DFT results

La4Bi2PTe [P2/m] by r2SCAN+rVV10 → interband imaginary permittivity ε″ at 3 eV 10, interband imaginary permittivity ε″ at 5 eV 8.8
Ba2YSe3 [C2/m] by r2SCAN+rVV10 → CIE 1976 lightness 37, a* -5, CIE b* -14, chroma (C*ab) 14
La5AgAl4 [P4/mmm] by r2SCAN meta-GGA → shortest La–Al bond length 3.27 angstrom, shortest La–Ag bond length 3.35 angstrom
cubic perovskite CsHgF3 by r2SCAN meta-GGA → bandgap pressure coefficient αP -0.2 meV/GPa, calculated change in band gap per unit volumetric strain 0.01 eV, calculated dE_g^dir/d ln V -6.34 eV, B 60.3 GPa
Tl5AsSe [P2_1/m] by r2SCAN+rVV10 → density of states at the Fermi level 0.18 per eV per atom
Mo3Al2GeSi3 [C2] by r2SCAN meta-GGA → elastic stiffness constant C11 378 GPa, elastic stiffness constant C12 83.6 GPa, elastic stiffness constant C13 98.4 GPa, elastic stiffness constant C22 371 GPa, elastic stiffness constant C23 100 GPa, elastic stiffness constant C33 438 GPa
Sc2Co3Ir [R-3m] by r2SCAN meta-GGA → minimum Co–Co interatomic distance 2.40 angstrom, shortest Co–Ir bond length 2.59 angstrom, shortest Sc–Ir bond length 2.84 angstrom
ScVGe [P4/nmm] by r2SCAN meta-GGA → unscreened plasma energy of the conduction electrons 3.29 eV, smallest principal Drude plasma energy ħω_p 2.30 eV, ħω of the lowest plasmon 17.35 eV, opaque-surface solar absorptance α_sol 47 %, T_vis of a 10 nm film 22 %, spectral extent of optical hyperbolicity 0.00 eV